Calculated properties

Calculations on the reaction Ru(Me-amd)2(CO)2* + O* → Ru(Me-amd)(CO)2* + CH3NC(CH3)(O)NCH3* on Ru(0001) (Me-amd: N,N'-dimethylacetamidinate) with rev-vdW-DF2 (remark: this method puts whole depositions too far uphill) yield an energy change of the surface reaction, each species adsorbed on its own of -0.51 eV. Calculations on an In atom (bonded to 5 O at 2.01 to 2.21 Å) in amorphous InGaZnO4 of low density (5.24 g/cm³) (defect-free, quenched sample 2) with r2SCAN meta-GGA (remark: such values missed their lab check, which had only other elements; a learned potential made the glass) yield a ¹¹⁵In C_Q of -355 MHz and a quadrupolar asymmetry of 0.85. Calculations on a neutral Sc atom on Ga's site in GaN(10-10) surface without adsorbates (surface supercell of 1.32 nm²) with rev-vdW-DF2//r2SCAN+rVV10 (remark: r2SCAN+rVV10 missed its lab check) yield a surface segregation energy referenced to layer 6, negative if favored of -0.54 eV, a ΔE_seg from layer 6 to layer 2, negative when the atom prefers layer 2 of -0.16 eV, an energy change on moving the atom from the sixth layer to the third layer of -0.08 eV and an energy change on moving the atom from the sixth to the fourth layer of 0.01 eV. With rev-vdW-DF2, we obtain for Rh(cyclo[CH2CHCHCHCHCH])(EtCp) adsorbed on Rh(211) (remark: this method missed its lab check; a bond is so stretched that an adsorbate may be little more than its pieces; some starts fell apart, so it may be short-lived) a formation energy relative to Rh(s), CH4(g) and H2(g) of 8.96 eV. Calculations on the vapor-phase ligand metathesis of MoCl4 with BH3 giving MoHCl3 and BH2Cl with PBE0-D3(BJ)//ωB97X-D3(BJ) (remark: not checked against measurements) yield a ΔH of reaction at 298 K of 4.8 kJ mol⁻¹. With TASK on r2SCAN geometries, we obtain for heavily tellurium-doped Si3Ge (P-4m2) with 4.17% silicon-site substitution (1.5×10²¹ cm⁻³) (ordered alloy, periodic array of neutral dopants, site beside 2 Si and 2 Ge, at the undoped r2SCAN lattice, site symmetry mm2, no spin-orbit coupling) (remark: the same calculation in HSE06 missed its lab check; another form is close in energy, and other methods may prefer it) a Drude effective mass in the c direction of the dopant-free host with the same number of electrons in rigid bands of 0.516 mₑ and a basal-plane (⊥ c) electron conductivity mass of the pristine host under equivalent rigid-band n-type doping of 0.430 mₑ. With optB88-vdW//r2SCAN+rVV10, we obtain for the reaction MoO2Cl* + H2 → MoHO2* + HCl on amorphous HfO2 with 6.7 OH per nm², carrying the product of O-H* + MoO2Cl2 → O-MoO2Cl* + HCl (1.19 nm² cell) (remark: not checked against measurements; one patch of a glass that a learned potential made; the gaseous product is hardly bound there) an E(adsorbed products) − E(separated reactants) of 1.27 eV. Calculations on silica [P3_121] (alpha-quartz form, [10-1-1] tensile test, cell otherwise relaxed) with r2SCAN meta-GGA (remark: the indices depend on the axes' setting, which may be turned 180° about c from the usual one) yield a transverse strain ε_[-12-10] under an applied tensile strain of 1% of 0.0 %, a transverse strain ε_[-12-10] under an applied tensile strain of 2.5% of 0.3 %, a transverse strain ε_[-12-10] under an applied tensile strain of 3.8% of 0.7 %, a transverse strain ε_[-12-10] under an applied tensile strain of 4.4% of 1.3 % and a transverse strain ε_[-12-10] under an applied tensile strain of 4.7% of 1.4 %. With LAK, we obtain for the Y-Ir-Sn compound YIrSn [Pnma] (after r2SCAN structural relaxation, unit cell with b < a < c) a Sharvin conductance per unit area through the (111) plane of 0.444 ×10¹⁵ S/m². Calculations on a coherent rutile TiO2/GeO2 multilayer with periodic (100) stacking (2 and 2 cation planes in turn, stress-free, space group Pmn21) with r2SCAN+rVV10 (remark: not checked against measurements) yield an effective CN of Ge atoms of 6, a maximum atomic displacement of Ge relative to its ideal position of 0.05 angstrom and a maximum atomic displacement of O relative to its ideal position of 0.07 angstrom. With RPBE//r2SCAN+rVV10, we obtain for the etch step (*Si)SiHF2 + HF(g) + H2O(g) → *SiH + H2O(g) + SiHF3(g) (HF breaking the last Si-Si back bond, with H2O as the proton's relay) on Si(111), with one H on each top Si atom (1.15 nm² cell) (remark: r2SCAN+rVV10 missed its lab check on barriers) an activation energy from the adsorbed state of 1.22 eV, an ETS − E_separated reactants of 0.98 eV and an energy barrier of the back reaction from the adsorbed products of 2.28 eV. With ωB97X-D3(BJ), we obtain for gaseous CoS2 (name: cobalt disulfide) (remark: a ground state's spin is unsure) a harmonic vibrational frequency of mode 1 of 4 (ascending order) of 82 cm-1, a harmonic vibrational frequency of mode 2 of 4 (ascending order) of 121 cm-1, a harmonic vibrational frequency of mode 3 of 4 (ascending order) of 350 cm-1 and a harmonic vibrational frequency of mode 4 of 4 (ascending order) of 422 cm-1.